{"formula": "C22H20Mn2N4O12P2", "sg": "P-1, #2", "xc": "r²SCAN+rVV10", "average manganese spin moment with its induced spin polarisation included [Bohr magnetons]": 5}
{"formula": "PdGe14Si17", "sg": "Pm, #6", "xc": "r²SCAN", "N(EF) [per eV per atom]": 0.092}
{"formula": "VWRuPt", "sg": "Pmmm, #47", "xc": "r²SCAN", "optical dielectric constant (real part, 633 nm)": -1.1, "ε2 at 633 nm": 39}
{"formula": "Hf2Cu5Zn5", "sg": "Pmmm, #47", "xc": "r²SCAN", "minimum copper–zinc bond distance d_min [Å]": 2.41, "shortest Zn–Zn distance [Å]": 2.45, "shortest Cu–Cu distance [Å]": 2.48, "minimum hafnium–copper bond distance d_min [Å]": 2.81}